Ca2La4CoNi3 (Cm), +2% equibiaxial strain in (001)
functional: DFT (r2SCAN)
remark: without LO-TO splitting
top optical phonon: 161 cm-1

Mg2WO5 (Cmcm)
functional: r2SCAN+D3(BJ)-ATM
remark: without LO-TO splitting
top optical phonon: 895 cm-1